HCOOH* → HCO* + OH* on Ru(10-15) by RPBE//rev-vdW-DF2 => reaction barrier measured from the adsorbed reactant 0.43 eV, transition-state level on the energy profile, with the gas-phase reactant as zero -0.10 eV
reaction Mo((CH3)3CN)2(N(CH3)2)2* → Mo(CH3C(CH2)(CH3)N)((CH3)3CN)(N(CH3)2)2* + H* on Mo(110) by RPBE//rev-vdW-DF2 => reaction barrier measured from the adsorbed reactant 0.95 eV, transition-state level on the energy profile, with the gas-phase reactant as zero 0.51 eV